* GeMoRuSi (space group Pmm2): PET-OMat-S (machine-learned potential) (remark: without LO-TO splitting) highest-frequency Γ mode without LO–TO splitting 330 cm^-1